Calculated properties

r2SCAN meta-GGA run on PdNiGe2 (space group Pmn21, orthorhombic) finished: volume per atom = 14.8 A^3/atom
r2SCAN meta-GGA run on AlBC (space group P-6m2, hexagonal) finished: Vzz(Al) = 1.34 ×10²¹ V/m², asymmetry parameter of the electric field gradient at Al = 0.00, unsigned quadrupole coupling constant (QCC) of Al = 4.73 MHz, maximum aluminum nuclear quadrupole resonance (NQR) frequency = 1.42 MHz, Vzz(B) = 3.41 ×10²¹ V/m², asymmetry parameter of the electric field gradient at B = 0.00
r2SCAN meta-GGA run on GaMg2As (space group Cm, monoclinic) finished: interband contribution to ε2 at 0.5 eV = 6.2, interband contribution to ε2 at 0.75 eV = 6.7, interband contribution to ε2 at 1 eV = 7.2, interband contribution to ε2 at 1.25 eV = 6.4, interband contribution to ε2 at 1.5 eV = 12, interband contribution to ε2 at 2 eV = 15
r2SCAN meta-GGA run on Pd6AcRbO8 (space group Pm-3, cubic) finished: mean Bader charge on rubidium atoms = 0.81 e, mean Bader charge on palladium atoms = 0.82 e, mean Bader charge on actinium atoms = 2.22 e, mean Bader charge on oxygen atoms = -1.00 e
r2SCAN meta-GGA run on AgInCr4S8 (space group F-43m) finished: ∂Eg/∂p = -23.9 meV/GPa, theoretical V(dE_g/dV) = 2.11 eV, theoretical volume deformation potential of the minimum direct band gap = 1.96 eV, logarithmic derivative of the magnetic moment with respect to volume = 0.41, bulk modulus −V(∂P/∂V) = 88.4 GPa
r2SCAN+U run on Fe8Ni3Ba2Sb2O22 (space group C2/m, monoclinic) finished: hole effective density of states (Nv) at 300 K = 8.5e+19 per cm³, VB1–VB2 splitting in the spin channel of the VBM = 0.03 eV, absolute energy difference between the majority- and minority-spin VBMs = 0.41 eV
r2SCAN meta-GGA run on Zn2NiAc (space group Cmcm, orthorhombic) finished: DOS at the Fermi level = 0.46 per eV per atom
r2SCAN shifted to the HSE06 gap run on BeLi6O4 (space group P63mc, hexagonal) finished: long-wavelength refractive index = 1.63, high-frequency dielectric constant = 2.67, index of refraction at 589 nm = 1.65, zero-frequency electronic birefringence Δn(0) = 0.014, 589 nm birefringence = 0.015, Abbe coefficient = 63
r2SCAN meta-GGA run on Na6PtAs2 (space group R-3m) finished: energy separation between the two highest valence bands = 0.00 eV
r2SCAN meta-GGA run on Na2Mg(CO3)2 (space group R-3) finished: mean Bader charge on sodium atoms = 0.89 e, mean Bader charge on magnesium atoms = 1.78 e, mean Bader charge on carbon atoms = 2.38 e, mean Bader charge on oxygen atoms = -1.39 e
r2SCAN+rVV10 run on TlLiK2Sb2 (space group Ibam, orthorhombic) finished: Tl-6s N(EF) per eV per Tl atom = 0.040, Tl-6p N(EF) per eV per Tl atom = 0.005, Sb-5s N(EF) per eV per Sb atom = 0.001, Sb-5p N(EF) per eV per Sb atom = 0.19
r2SCAN meta-GGA run on Zr2NiZn (space group P4/mmm) finished: average Bader volume of Zr = 15.7 Å³, average Bader volume of Ni = 18.7 Å³, average Bader volume of Zn = 19.5 Å³
r2SCAN+U+rVV10 run on CsTl2MoCl6 (space group P21/c) finished: Vzz(Cs) = -7.87 ×10²¹ V/m², asymmetry parameter of the electric field gradient at Cs = 0.82, unsigned quadrupole coupling constant (QCC) of Cs = 0.653 MHz, maximum cesium nuclear quadrupole resonance (NQR) frequency = 0.130 MHz, Vzz(Tl) = 3.37 ×10²¹ V/m², asymmetry parameter of the electric field gradient at Tl = 0.92
r2SCAN+rVV10 run on MgSr2As2 (space group Ibam, orthorhombic) finished: 11 component of the elastic stiffness tensor in Voigt notation = 54.8 GPa, 12 component of the elastic stiffness tensor in Voigt notation = 44.2 GPa, 13 component of the elastic stiffness tensor in Voigt notation = 30.4 GPa, 22 component of the elastic stiffness tensor in Voigt notation = 86.6 GPa, 23 component of the elastic stiffness tensor in Voigt notation = 21.1 GPa, 33 component of the elastic stiffness tensor in Voigt notation = 86.6 GPa
r2SCAN meta-GGA run on AgRh2Hf2 (space group P4/mbm, tetragonal) finished: formation enthalpy = -0.65 eV/atom
r2SCAN+U+rVV10 run on Bi2MnCl8 (space group C2/m) finished: centroid of the occupied Cl 3p PDOS (E_VBM = 0) = -2.32 eV
r2SCAN meta-GGA run on CuRhF6 (space group P-31c) finished: electron effective mass m* = 4.00 mₑ
r2SCAN+rVV10 run on SiAsTe3 (space group R-3) finished: 11 component of the elastic stiffness tensor in Voigt notation = 82.8 GPa, 12 component of the elastic stiffness tensor in Voigt notation = 22.8 GPa, 13 component of the elastic stiffness tensor in Voigt notation = 12.3 GPa, 33 component of the elastic stiffness tensor in Voigt notation = 28.7 GPa, 44 component of the elastic stiffness tensor in Voigt notation = 9.5 GPa, 14 component of the elastic stiffness tensor in Voigt notation = 0.0 GPa
r2SCAN meta-GGA run on Ba4Cu3SnO9 (space group Pm-3n) finished: electron effective mass m* = 0.72 mₑ
r2SCAN meta-GGA run on Ag2BaF8 (space group I422, tetragonal) finished: hole eff. mass (ab plane) = 3.2 mₑ, hole mass parallel to the c-axis = 23 mₑ
r2SCAN + SOC run on SrGa2As2 (space group P63/mmc) finished: Eg (r2SCAN+SOC) = 0.14 eV
r2SCAN shifted to the HSE06 gap run on Rb3Tl2PuO6 (space group C2/m) finished: n(589 nm, E ⊥ ab) = 2.14, na(589 nm) = 2.24, real part of the refractive index for E ∥ b at 589 nm = 2.32
r2SCAN meta-GGA run on Ir3TiB4 (space group P63/m, hexagonal), 193Ir Mössbauer resonance finished: Ir Mössbauer isomer shift with respect to iridium metal = 0.20 mm/s
r2SCAN meta-GGA run on CdAuSb (space group F-43m, cubic) finished: 11 component of the elastic stiffness tensor in Voigt notation = 96.8 GPa, 12 component of the elastic stiffness tensor in Voigt notation = 72.5 GPa, 44 component of the elastic stiffness tensor in Voigt notation = 19.9 GPa